Simulation summary

r2SCAN+rVV10 gives SnCl4·8H2O (C2/c) an electron mass (at 6° from c) of 0.80 m_e, an electron mass (along b) of 1.2 m_e and an electron mass (at 6° from the normal to the bc plane) of 1.9 m_e.
r2SCAN+rVV10 gives Rb2PaS3 (C2/m) an electron mass (at 18° from the normal to the ab plane) of 5.4 m_e, an electron mass (at 18° from a) of 7.2 m_e and an electron mass (along b) of 12 m_e.
r2SCAN+rVV10 gives TlPdUSe3 (Cmcm) an electron mass (along a) of 1.4 m_e, an electron mass (along b) of 7.2 m_e and an electron mass (along c) of 15 m_e.
r2SCAN+rVV10 predicts that C18H17ClFNOS (P21) has an electron mass (along [101]) of 3.6 m_e and an electron mass (along b) of 7.0 m_e.
r2SCAN+U predicts that Li5MnO4 (P-1) has an electron mass (at 23° from [1−11]) of 2.2 m_e, an electron mass (at 20° from [10−1]) of 3.5 m_e and an electron mass (at 21° from a) of 18 m_e.
r2SCAN+U predicts that SrMoF5 (C2/c) has an electron mass (along c) of 0.52 m_e and an electron mass (along b) of 6.0 m_e.
r2SCAN+rVV10 gives Tl3Nd2DyTe6 (C2/m) an electron mass (along a) of 0.40 m_e, an electron mass (along b) of 0.45 m_e and an electron mass (normal to the ab plane) of 3.8 m_e.
r2SCAN+rVV10 predicts that BaPb2Br6 (P-31m) has an electron mass (in the ab plane) of 0.49 m_e and an electron mass (along c) of 1.2 m_e.
r2SCAN+rVV10 predicts that C14H30CuN8O2S2 (P-1) has an electron mass (along b) of 3.4 m_e and an electron mass (at 24° from c) of 15 m_e.
r2SCAN+rVV10 gives BaIn2PaCl8 (Pmmm) an electron mass (along b) of 35 m_e.
r2SCAN+rVV10 gives Cs2TiTeS2 (Cmcm) an electron mass (along c) of 0.37 m_e, an electron mass (along b) of 13 m_e and an electron mass (along a) of 32 m_e.
r2SCAN+rVV10 predicts that C18H20CdN6O8 (P-1) has an electron mass (at 14° from the normal to the bc plane) of 4.3 m_e and an electron mass (at 14° from b) of 13 m_e.
r2SCAN predicts that LaSnF7 (P21/c) has an electron mass (at 4° from the normal to the ab plane) of 0.83 m_e, an electron mass (along b) of 1.1 m_e and an electron mass (at 4° from a) of 1.1 m_e.
r2SCAN+rVV10 predicts that C8H14AgNO5S (P-1) has an electron mass (at 18° from [111]) of 4.6 m_e, an electron mass (at 15° from [10−1]) of 7.6 m_e and an electron mass (at 24° from the normal to the ac plane) of 16 m_e.
r2SCAN+rVV10 predicts that Ho2(CO3)(OH)4 (P21/c) has an electron mass (at 20° from [101]) of 0.84 m_e and an electron mass (across that direction) of 0.58 m_e.
r2SCAN+rVV10 gives C7H6BrN3O (P-1) an electron mass (at 18° from [10−1]) of 2.1 m_e, an electron mass (at 32° from [101]) of 4.3 m_e and an electron mass (at 18° from [1−10]) of 9.1 m_e.
r2SCAN+rVV10 gives KTl3U2Te6 (C2/m) an electron mass (along b) of 3.1 m_e and an electron mass (at 2° from a) of 5.0 m_e.
r2SCAN+rVV10 predicts that CsKAu2Se2 (Amm2) has an electron mass (along a) of 0.29 m_e, an electron mass (along c) of 0.42 m_e and an electron mass (along b) of 1.1 m_e.
r2SCAN gives Gd(TeO3)F (P21/m) an electron mass (along b) of 1.1 m_e, an electron mass (at 25° from [101]) of 1.2 m_e and an electron mass (along [10−1]) of 4.1 m_e.
r2SCAN+rVV10 predicts that Cs3AcV2S8 (P-3m1) has an electron mass (in the ab plane) of 1.4 m_e and an electron mass (along c) of 3.5 m_e.
r2SCAN predicts that V3AsTe3 (P63/m) has an electron mass (in the ab plane) of 11 m_e and an electron mass (along c) of 0.88 m_e.
r2SCAN+rVV10 gives C8H14N2O7S2 (P2/c) an electron mass (along b) of 4.7 m_e.
r2SCAN predicts that MgTaNbO6 (P-31c) has an electron mass (in the ab plane) of 1.9 m_e and an electron mass (along c) of 5.7 m_e.
r2SCAN+rVV10 gives C4H12CaO10 (P-1) an electron mass (along a) of 3.3 m_e, an electron mass (at 15° from [01−1]) of 5.9 m_e and an electron mass (at 19° from the normal to the ac plane) of 23 m_e.
r2SCAN+rVV10 predicts that MgScInI6 (P312) has an electron mass (in the ab plane) of 3.1 m_e and an electron mass (along c) of 2.6 m_e.
r2SCAN+rVV10 predicts that C17H15BrN2O3 (P-1) has an electron mass (at 15° from [1−10]) of 4.5 m_e and an electron mass (at 8° from [10−1]) of 11 m_e.
r2SCAN gives scheelite-type NaNdMo2O8 an electron mass (in the ab plane) of 1.6 m_e and an electron mass (along c) of 35 m_e.
r2SCAN predicts that NdYCu2O4 (P-3m1) has an electron mass (in the ab plane) of 0.72 m_e and an electron mass (along c) of 0.87 m_e.
r2SCAN+U gives NiReF6 (R-3) an electron mass (in the ab plane) of 7.4 m_e and an electron mass (along c) of 17 m_e.
r2SCAN+rVV10 gives C14H10BrNO2 (Cc) an electron mass (at 5° from the normal to the bc plane) of 6.0 m_e and an electron mass (at 5° from c) of 30 m_e.
r2SCAN+rVV10 predicts that Na2CaNpSe4 (P2/m) has an electron mass (along a) of 2.7 m_e and an electron mass (along b) of 2.8 m_e.
r2SCAN+rVV10 predicts that Ba2Sr3CaS6 (C2/m) has an electron mass (along [101]) of 0.42 m_e, an electron mass (along b) of 0.43 m_e and an electron mass (at 2° from [10−1]) of 0.47 m_e.